Computed values

compound, case, theory, remark, vertical trap level E_T − E_V(a-InGaZnO4) for charge 0 → -1 [eV], E_relax after vertical transition (0 → -1) [eV], configuration coordinate displacement ΔQ for the 0/-1 transition [amu^½ Å]
substitutional Ga on an Si site near the amorphous SiO2/amorphous InGaZnO4 interface, "1.8 Å from interface 2 in a-SiO2, coordinated by 4 O", HSE06, one site in one model; a metastable level; not converged with the cell's size; this method missed its lab check; includes rebonding, 2.86, 2.04, 9.2